DFT results

* single gas-phase pair of neutral Si and Cr atoms, lowest state found, E(AB) − E(A) − E(B): scalar-relativistic LDA (remark: not checked against measurements) interaction energy (0.15 Å apart) 11443.8 eV, interaction energy (0.2 Å apart) 6539.8 eV, interaction energy (0.25 Å apart) 4159.8 eV, interaction energy (0.3 Å apart) 2795.4 eV, interaction energy (0.35 Å apart) 1892.0 eV, interaction energy (0.4 Å apart) 1319.6 eV
* tetragonal HfO₂ (P42/nmc) whose cation sites are 12.5% Gd and 6.25% Ge and whose O sites are 3.12% vacant for charge compensation, unstressed, disorder represented by a single Hf₂₆Gd₄Ge₂O₆₂ quasirandom cell: r2SCAN+rVV10 (remark: this method missed its lab check; the tetragonal cell is distorted, and is tetragonal only on average) mean static permittivity (at fixed strain) 31.5, lowest principal static permittivity (at fixed strain) 24.7, middle principal static permittivity (at fixed strain) 29.9, highest principal static permittivity (at fixed strain) 39.9
* surface reaction Al(CH₃)₃_ads → Al(CH₃)₂_ads + CH₃_ads on Ru(0001) with an Al precoverage of 13.8 × 10¹⁴ atoms/cm², slab cell with a surface area of 1.02 nm²: optB88-vdW//rev-vdW-DF2 (remark: the same calculation in rev-vdW-DF2 missed its lab check on clean surfaces' barriers; the surface itself rearranges) energy of the transition state relative to the gas-phase reactant -0.47 eV
* F on O's site in amorphous In-Ga-Zn oxide (In:Ga:Zn = 2:1:3): HISS (remark: a learned potential made the glass; not checked against measurements) standard deviation over sites of the reaction energy of filling the O vacancy (from ½F2, charge 0 when empty and +1 when filled, Fermi level at the conduction band minimum) 0.49 eV
* zinc-blende Si₀.₅Ge₀.₅, silicon vacancy, an ordered alloy, charge -2, spin 1, about C3v symmetry, nucleus: Ge with 3 Si at 2.41 to 2.44 Å, with the most spin, mean of 3 alike: HSE06 hybrid DFT (remark: the ground state is unsure; the isotropic part lacks core polarization) isotropic ⁷³Ge hyperfine coupling a -111 MHz, axial ⁷³Ge hyperfine coupling b (A∥ = a + 2b) -6.50 MHz
* a-InGaZnO₄ (low density, 5.24 g/cc), O atom (bonded to 1 In and 2 Ga; 2.87 Å from the defect) at an O vacancy holding two H (charge 0; as two H on metals; the missing O was bonded to 2 In and 1 Ga; nearest metals Ga at 1.8 Å, In at 2.3 Å, In at 2.4 Å, Ga at 3.2 Å and Ga at 3.4 Å): LAK on r2SCAN geometries (remark: such values missed their lab check; a learned potential made the glass) quadrupole coupling C_Q of ¹⁷O 4.84 MHz
* amorphous Si3N4 with 4.3 NH2 and 4.3 NH per nm², MoO2Cl2 adsorbed on a full inhibitor layer of benzoic acid (bound by PhCOOH + NH2* → C7H5O2* + NH3; 4.3 per nm²), less one molecule per cell,, 1.16 nm² cell, gas at 10 Pa: transition-state theory on rev-vdW-DF2//r2SCAN+rVV10 (remark: not checked against measurements; one patch of a glass that a learned potential made; the slab has a lower form; with estimated vibrations) log10 of the equilibrium fractional coverage by the intact molecule, ignoring reactions (400 °C) -9.5
* bimolecular surface reaction of Al(CH₃)₃Cl and MoCl₄ adsorbates to Al(CH₃)₂Cl and Mo(CH₃)Cl₄ adsorbates on the (110) face of molybdenum: harmonic transition-state theory on RPBE//rev-vdW-DF2 (remark: a pose with a barely broken bond is lower; only an estimate, as no saddle converged; a reactant or product has no intact minimum) log10 of the forward rate constant in s⁻¹ (200 °C, per site at unit coverages) 13.0, log10 of the forward rate constant in s⁻¹ (300 °C, per site at unit coverages) 12.8, log10 of the forward rate constant in s⁻¹ (400 °C, per site at unit coverages) 12.7
* reaction Al(N(CH3)2)(EtCp)* → Al(EtCp)* + N(CH3)2* on Al/Co-terminated CoAl(110): RPBE//rev-vdW-DF2 (remark: this method puts whole depositions too far uphill) reaction energy (each species adsorbed separately) -0.28 eV
* the gas-phase reaction Mo(cyclo[CH2CHCHCHCHCHCH])(CO)2 + HOSiH2OSiH2OH → MoH(cyclo[CH2CHCHCHCHCHCH])(OSiH2OSiH2OH)(CO)2, second reactant: a molecular model of a pair of neighbouring silanols; surface modeled: silica: ωB97X-D3(BJ) (remark: a species has a lower, rearranged form) H-O distance (broken bond, in the product) 3.57 Å, H-O Mayer bond order (broken bond, in the product) 0.00, Mo-H distance (new bond in the product) 1.70 Å, Mo-H Mayer bond order (new bond in the product) 0.79, Mo-O distance (new bond in the product) 2.10 Å, Mo-O Mayer bond order (new bond in the product) 0.54
* organosilicate glass (SiCOH) with one methyl group to each Si (modelled as Si22C22O33H66), reaction Si-O + HCl → Si-Cl + H-O of one molecule with one Si-O bond, at one 1.65 Å bond picked for a low product, with the attacked Si bonded to 3 O and 1 C, and the leaving O to 2 Si at an angle of 128° to the bond: PBE0-D3(BJ) on r2SCAN+rVV10 geometries (remark: the glass is a bond-switching model) computed gap of the cell at Γ (before the molecule comes) 7.60 eV, computed gap of the cell at Γ (with the molecule beside it, before it reacts) 7.66 eV, computed gap of the cell at Γ (at the transition state) 7.36 eV, computed gap of the cell at Γ (in the product) 7.70 eV
* e + GaBrI → I + GaBr+ + 2e (dissociative ionization, gas phase): PBE0-D3(BJ)//ωB97X-D3(BJ) (remark: not checked against measurements) thermochemical threshold energy at 0 K 10.61 eV
* alpha-GeTe in R3m, rhenium-on-germanium substitution: G0W0 from r2SCAN + r2SCAN+rVV10 relaxation energies (remark: spin-orbit coupling matters here, and is left out; less sure for a partly filled d or f shell; a charge may not be stable; not converged with the cell's size; not checked against measurements) transition level above valence band (0/-1) 0.51 eV
* Pbca-phase Hf₀.₅Zr₀.₅O₂:Sn (Sn on 6.25% of cation sites) containing uncompensated vacancies on 1.56% of O sites, unstressed, disorder represented by a single Hf₁₅Zr₁₅Sn₂O₆₃ quasirandom cell: r2SCAN+rVV10 volume per cation site 33.29 Å³
* gas-phase reaction Ti(MeCp)(OiPr)3 → Ti(MeCp)(OH)(OiPr)2 + propene: ωB97M-V//PBE0-D3(BJ) (remark: not checked against measurements) activation enthalpy at 298 K (one step) 248.9 kJ/mol, Gibbs energy of activation at 298 K and 1 bar (one step) 250 kJ/mol, Gibbs energy of activation at 500 K and 1 bar (one step) 251 kJ/mol, Gibbs energy of activation at 700 K and 1 bar (one step) 251 kJ/mol
* amorphous Al₂O₃ with 7.2×10¹⁴ OH/cm², reaction [C2H5O]* + HfCl4 → Cl* + [C2H5O]HfCl3 at a full inhibitor layer of ethanol (bound by EtOH + OH* → C2H5O* + H2O; 5.4 per nm²), less one molecule per cell,, in-plane cell area 1.11 nm²: optB88-vdW//r2SCAN+rVV10 (remark: not checked against measurements; one patch of a glass that a learned potential made; the slab has a lower form) reaction energy (from the separated reactants to the separated products) 0.32 eV
* amorphous HfO₂ with 6.7×10¹⁴ OH/cm², dichlorobis(cyclopentadienyl)hafnium adsorbed on a full inhibitor layer of aniline (bound by aniline + OH* → C6H6N* + H2O; 4.2 per nm²), at a gas pressure of 10 Pa, in a 1.19 nm² simulation cell: transition-state theory on rev-vdW-DF2//r2SCAN+rVV10 (remark: not checked against measurements; one patch of a glass that a learned potential made; with estimated vibrations) log10 of the equilibrium fractional coverage by the intact molecule, ignoring reactions (250 °C) -8.6
* clean (111) surface of Cu₂O, Cl atom (in Cl3Hf; bonded to Hf) of the adsorbed product of the step HfCl4 → HfCl3* + Cl*, surface concentration Γ = 0.81 nm⁻²: r2SCAN on r2SCAN+rVV10 geometries (remark: another termination may be more stable; the surface is metastable, as it has a lower form; the product may have lower forms; less sure, as electrons probably drifted into a level that the hole pulls down) Bader charge of Cl (with the core hole, counting its charge) 0.09 e, adsorbate's gain of Bader electrons with the core hole (which overstates the charge transfer) 0.37
* one Cr atom on free-standing monolayer 1H-TaS2 with one S vacancy in the upper face, where it lands from above: rev-vdW-DF2 (remark: the same calculation in r2SCAN+rVV10 missed its lab check) height above the sheet's mid-plane 1.99 Å
* cleavage of the Si–Si bond in the Si cluster model Si(OH)₃-SiH₂OH by aqueous F⁻, explicit solvation by 3 further H2O, 1 mol dm⁻³ etchant, by an associative mechanism: PBE0-D3(BJ)/SMD//B3LYP-D4 (remark: this method missed its lab check) Gibbs energy of the product complex relative to the separated reactants (25 °C) -101.4 kJ/mol
* transition state of the gas-phase protolysis Si(CH3)3(N(CH3)2) + HCOOH → Si(CH3)2(N(CH3)2)(OCHO) + CH4, via the spin-singlet route: ωB97X-D3(BJ) H-C distance (forming bond) 1.30 Å, H-C Mayer bond order (forming bond) 0.51
* O vacancy in the near-interface region of SiO₂ on strained Si₀.₇₅Ge₀.₂₅(001) (matched to Si), 0.9 Å into the Si0.75Ge0.25 from interface 1, total charge 0, reaction: Si-Si + HF → Si-F + H-Si: HSE06 hybrid DFT (remark: one path at one site in one model; the reactants have a lower arrangement; not checked against measurements) energy of the initial state relative to the neutral site alone and HF in the gas 0.16 eV
* GaAs (space group F-43m) doped with 6.9×10²⁰ cm⁻³ Si occupying 3.12% of the Ga sublattice, periodic dopants in the neutral charge state, lattice vectors of the r2SCAN-relaxed undoped host, spin-orbit effects omitted: HSE06 on r2SCAN geometries (remark: not checked against measurements) shift on doping of the lowest level into which the conduction band edge splits -0.136 eV, spectral weight of the lowest level into which the conduction band edge splits 87 %, shift on doping of the second-lowest level into which the conduction band edge splits 0.235 eV, spectral weight of the second-lowest level into which the conduction band edge splits 11 %
* clean (111) surface of iridium, surface Ir atom (bonded to 9 Ir, and to 2 C of the adsorbate; 0.2 Å above the adsorbate-free surface's top heavy atom; one of 2 alike) beside intact adsorbed pyrrole, surface concentration Γ = 0.98 nm⁻²: RPBE ΔSCF on r2SCAN+rVV10 geometries (remark: its lab check passed, but had no case like this) core-level Ir 4f7/2 binding energy (from the Fermi level, calibrated to one measured line) 60.72 eV, core-level Ir 4f7/2 binding-energy shift (relative to the substrate's own line) -0.08 eV
* Rh(CH3NC(CH2)NCH3)(CO)2 adsorbed on Si-terminated MnP-type RhSi(011) (axes b < a < c): optB88-vdW//rev-vdW-DF2 (remark: the same calculation in rev-vdW-DF2 missed its lab check) formation energy (against Rh(s), CH4(g), NH3(g), H2O(g) and H2(g)) 5.68 eV
* fluorinated (111) facet of bixbyite In₂O₃ carrying 3.4 F per square nanometre, reaction In* + F* + Hacac(g) → In(acac)* + HF(g) at a top In atom (originally bonded to 3 O and 3 F), 1.78 nm² slab cell: ωB97M-V//r2SCAN+rVV10 (remark: not checked against measurements; a state may be metastable) reaction energy of the ligand's uptake -0.42 eV
* bare copper(111), reaction Hf(NEtMe)4 → C12H31HfN4* + H* (by C-H scission; Hf(NEtMe)4 = tetrakis(ethylmethylamido)hafnium) at a full inhibitor layer of ethanol (bound by EtOH → C2H5O* + ½ H2; 4.7 per nm²), in-plane cell area 1.48 nm²: r2SCAN+rVV10 (remark: an unconfirmed saddle; the inhibitors move aside, over an unknown barrier) reacting C-H distance at the transition state 1.74 Å, reacting H-Cu distance at the transition state 1.59 Å, reacting C-Cu distance at the transition state 2.14 Å
* Si-I, defect pair of a substitutional aluminum atom and a chromium interstitial defect, charge +1, spin 2, about Cs symmetry, nucleus: Cr with 1 Al at 2.48 Å and 9 Si at 2.53 to 2.83 Å, part of the defect and with the most spin: r2SCAN on HSE06 geometries (remark: not checked against measurements) quadrupole coupling eQVzz/h of ⁵³Cr 12.0 MHz
* O vacancy near the amorphous Al₂O₃/amorphous InGa₃Zn₂O₈ interface, 1.2 Å into the amorphous Al2O3 from interface 1, total charge +1, reaction: H in the O vacancy → the vacancy + H on a nearby anion: HISS (remark: one path at one site in one model; not checked against measurements) forward barrier 1.45 eV, reverse barrier 1.31 eV, reaction energy (final less initial state) 0.14 eV
* HCl-mediated Ge–O bond scission in the GeO₂ model cluster GeCl₃-OGeH₃ in water, explicit solvation by 3 extra waters, 1 molar etchant in preassociated form, associative channel: ωB97M-V/C-PCM//B3LYP-D4 (remark: this method missed its lab check) Gibbs energy of the reactant complex relative to the separated reactants (25 °C) 30.3 kJ/mol, Gibbs energy of the first transition state relative to the separated reactants (Ge-Cl forms, 25 °C) 44.1 kJ/mol, Gibbs energy of the first intermediate relative to the separated reactants (adduct, 25 °C) 42.5 kJ/mol, Gibbs energy of the second transition state relative to the separated reactants (H transfer, 25 °C) 46.9 kJ/mol, Gibbs energy of the second intermediate relative to the separated reactants (adduct, 25 °C) 41.7 kJ/mol, Gibbs energy of the third transition state relative to the separated reactants (Ge-O breaks, 25 °C) 47.0 kJ/mol
* CoSi₂ in Fm3̄m, tungsten diffusion via vacancies, on the Co sublattice, in a pair with one Co vacancy: r2SCAN meta-GGA (remark: this method missed its lab check; an upper bound; a lower path may be missing) activation energy of diffusion at a fixed vacancy concentration 1.55 eV
* the gas-phase dissociative electron attachment e⁻ + CBrI3 → CBrI2 + I⁻: B2GP-PLYP-D3(BJ)//ωB97X-D3(BJ) (remark: not checked against measurements) thermochemical threshold energy at 0 K -1.24 eV